We ran LDA on Cl substituting for S in Ge2STe (space group Cm) (under -2% of biaxial strain in the (100) plane ({0001} on the underlying hexagonal axes), 1 in 9) and found that its calculated occupied-unoccupied gap is 0.000 eV. We ran SCAN on Ga5As3Sb2 (space group #8) and found that its calculated occupied-unoccupied gap is 0.029 eV. We ran LDA on neutral H_{i} in Mo4S7Se (space group #156) (48-site supercell) and found that its calculated occupied-unoccupied gap is 0.000 eV. We ran GGA-PBEsol on neutral v_{Ga} in GaIn3PSb3 (space group #25) (32-site supercell) and found that its calculated occupied-unoccupied gap is 0.000 eV. We ran GGA-PBE on S_{Ge} (next to 3 Ge and 1 Si) in SiGe (space group #11) (-1.2% (001) biaxial strain ({110} of the parent cubic lattice), 1 out of 16 replaced) and found that its calculated occupied-unoccupied gap is 0.000 eV. We ran revPBE on In_{Re} in ReSTe (space group #119) (1/8 substitution) (remark: doubtful: the moment doesn't fit the electron count, so bands are partly filled on this k-mesh) and found that its calculated occupied-unoccupied gap is 0.000 eV. When a neutral vanadium-on-Hf antisite defect (site 2 of 2) in VTiHf2O8 (space group #1) (36-site supercell) is calculated with HSE06, the calculated occupied-unoccupied gap is 2.785 eV, the total spin magnetic moment of the cell is 4 Bohr magnetons and the largest local magnetic moment (spin contribution) is 0.788 Bohr magnetons. We ran rev-vdW-DF2 on W2SSe2Te (space group #156) and found that its calculated occupied-unoccupied gap is 0.150 eV.